Crystal & System & Theory & Remark & Shift in the O K-edge absorption threshold with respect to the same atom without the defect [eV] & O K-edge absorption centroid shift relative to the same atom without the defect [eV] \\
\hline
low-density a-InGaZnO$_{4}$ (ρ = 5.53 g/cm³) & O atom (neighbours Zn at 1.88 Å (which has 2 O), Zn at 1.89 Å (4 O), In at 2.14 Å (5 O); 3.3 Å from the defect) at an O vacancy (charge 0; the missing O was bonded to 2 In, 1 Ga and 1 Zn; nearest metals Zn at 1.5 Å, Ga at 1.6 Å, In at 2.3 Å, In at 2.6 Å and Zn at 3.8 Å) & LAK with a full core hole on r2SCAN geometries & such values missed their lab check; a learned potential made the glass & -0.17 & 0.01 \\